Simulation summary

## thermal ALD of MoSi2 on Si-terminated hexagonal MoSi2(10-11) from Mo(N(CH3)2)4, then SiH3Cl, doses: 10 Pa for 2 s then 100 Pa for 10 s, with 5 s purges
a mean-field microkinetic model on optB88-vdW//rev-vdW-DF2 (worse than guessing on published processes) results
remark: this model missed its lab check; growth from the precursor alone may be false; the model has no sink for the precursor's carbon, so any that stays limits growth; saturation is unsure, as dense layers rebuild the surface; unlimited, CVD-like growth from an endless supply of gas, off the film's composition, with solid MoC favoured; the precursor alone deposits more if its residues can form a compound; not yet steady
net Mo growth per cycle (300 °C): 420 atoms/nm²
net Si growth per cycle (300 °C): 13 atoms/nm²